Simulation summary

HSE06 on r2SCAN geometries gives an In atom (neighbours O at 2.08, 2.10, 2.14, 2.20, 2.46 and 2.61 Å; nearest metal Ga at 3.03 Å; 4.34 Å from the defect) at an O vacancy (charge +1; the missing O was bonded to 2 In and 1 Zn; nearest metals Zn at 1.9 Å, In at 2.3 Å, In at 2.5 Å, Ga at 3.1 Å and Ga at 3.8 Å) in reduced-density amorphous InGaZnO4 (ρ = 5.24 g cm⁻³) (remark: not checked against measurements; a learned potential made the glass; this method's Ga and In couplings were 30 to 70% too small in two measured radicals; the isotropic part lacks core polarization; this form is never the stable one in HSE06) an isotropic hyperfine parameter a for In-115 of 157 MHz, a smallest-magnitude principal value of the ¹¹⁵In hyperfine tensor of 153 MHz, a middle eigenvalue of the In-115 hyperfine matrix (ordered by magnitude) of 153 MHz and a largest-magnitude eigenvalue of the In-115 hyperfine matrix of 165 MHz.
LAK ΔSCF on r2SCAN geometries predicts that an O atom (neighbours Ga at 1.85 Å (which has 4 O), Zn at 1.94 Å (4 O), In at 2.06 Å (5 O)) in a-InGaZnO (In:Ga:Zn = 3:1:2) (melt-quench model no. 3, without defects) (remark: not checked against measurements; a learned potential made the glass) has a core-electron binding energy shift ΔCEBE of O 1s from the O mean in the defect-free film of 0.46 eV.
optB88-vdW//rev-vdW-DF2 predicts that the reaction CHCHCHC* → CHCHC* + CH* on Si-terminated HfSi(210) (axes b < c < a) (remark: not checked against measurements) has a reaction energy for separately adsorbed reactants and products of 0.21 eV.
r2SCAN+rVV10//rev-vdW-DF2 gives MoOCl on tetragonal MoSi2(112) with Si termination (remark: the same calculation in rev-vdW-DF2 missed its lab check) a chemisorption or physisorption energy (negative if bound) of -5.76 eV and a formation energy (reference phases: Mo(s), HCl(g), H2O(g), H2(g)) of -2.49 eV.
r2SCAN+rVV10 predicts that a free-standing (101) slab of polar orthorhombic (Pca21) ZrO2 with 8 cation layers (bulk P ∥ c, 1 × [substitutional N_O on the +P face, H⁺(ads) on the −P face] per 37 Å² cell) (remark: not checked against measurements) has a cation interlayer distance d_7,8, counted from the positive polar face of 1.637 Å.
unimolecular rate theory on CCSD(T)//PBE0-D3(BJ) gives gaseous Al(CH3)Cl2 (at 10 Pa with 100 Pa N2 as the bath gas) (remark: the same calculation in ωB97M-V missed its lab check on main-group rates) a common logarithm of the upper bound to the total one-step unimolecular thermal decomposition rate in s⁻¹ at 100 °C of -30.7, a common logarithm of the upper bound to the total one-step unimolecular thermal decomposition rate in s⁻¹ at 200 °C of -20.6, a common logarithm of the upper bound to the total one-step unimolecular thermal decomposition rate in s⁻¹ at 300 °C of -14.1, a common logarithm of the upper bound to the total one-step unimolecular thermal decomposition rate in s⁻¹ at 400 °C of -9.7 and a temperature where the upper bound to the summed rate of one-step unimolecular decomposition pathways equals 0.01 s⁻¹ of 730 °C.
r2SCAN predicts that the 16 O atoms (those within 4 Å of the defect) at an O vacancy holding two H (charge 0; as two H on metals; the missing O was bonded to 4 In; nearest metals In at 2.1 Å, In at 2.2 Å, In at 2.2 Å, In at 2.3 Å and Zn at 3.5 Å) in a-In-Zn-O (cation ratio In:Zn = 1:1) (remark: not checked against measurements; a learned potential made the glass) has an average O 1s XPS binding-energy shift (initial-state approximation, referenced to the same atoms without the defect) of -0.01 eV.
r2SCAN+rVV10//rev-vdW-DF2 predicts that CH3OH surface species on a Mo3Si(110) slab with silicon termination (remark: the same calculation in rev-vdW-DF2 missed its lab check) has a chemisorption or physisorption energy (negative if bound) of -0.84 eV and an energy of formation from CH4(g), H2O(g) and H2(g) of 0.44 eV.
r2SCAN on HSE06 geometries predicts that N on O's site next to interstitial H in alpha-Al2O3 (R-3c) (charge +1, spin 1/2, about C1 symmetry, nucleus: O with 4 Al at 1.86 to 1.99 Å, 2.74 Å from the atom with the most spin) (remark: in a test radical the isotropic part was over 25% off the all-electron value) has a ¹⁷O hyperfine coupling (A_xx + A_yy + A_zz)/3 of -8.30 MHz and a uniaxial hyperfine constant b of the oxygen-17 nucleus (A∥ = a + 2b) of -8.65 MHz.
transition-state theory on ωB97M-V//r2SCAN+rVV10 predicts that the reaction [C4H10N]H* + Hf(NMe2)4 → [C4H10N]Hf(NMe2)3* + HNMe2 (Hf(NMe2)4 = tetrakis(dimethylamido)hafnium) at a full inhibitor layer of butylamine (bound by BuNH2 → C4H11N*; 1.7 per nm²) on a-Si3N4 with 4.3 NH2/nm² and 4.3 NH/nm² (1.16 nm² periodic slab, gas held at 10 Pa) (remark: not checked against measurements; an unconfirmed saddle; its edge-sharing tetrahedra may be unusually reactive; one patch of a glass that a learned potential made; other bonds change too; the slab has a lower form; with estimated vibrations) has a log10 of the rate constant from the adsorbed state in s⁻¹ at 250 °C of 3.5.
r2SCAN+rVV10 predicts that the band of the scissor of NH2 bonded to Si (3 modes per cell) at the reacting site before the step N-H* + SiMe3(NMe2) → N-SiMe3* + HNMe2 on Si(100)-2×1 saturated with one NH2 and one H per dimer (NH2 groups aligned on one side of the row) (1.2 nm² supercell) (remark: not checked against measurements; this method's intensities are noisy on Si and Ge, and weak ones by twofold or more) has an I_IR per cell (E ⊥ surface) of 37 km/mol.
r2SCAN-D4/SMD//B3LYP-D4 gives Si–Si hydrolysis of Si(SiH3)(OH)2-SiH3 (silicon cluster model, aqueous, NH3-assisted) (1 M etchant, 3 more waters treated explicitly, associative channel) (remark: this method missed its lab check; in ωB97M-V/SMD it lies below a neighboring minimum, so is no barrier from that side) a TS2 free energy referenced to the infinitely separated reactants (Si–Si bond rupture and H transfer, 25 °C) of 38.8 kJ/mol.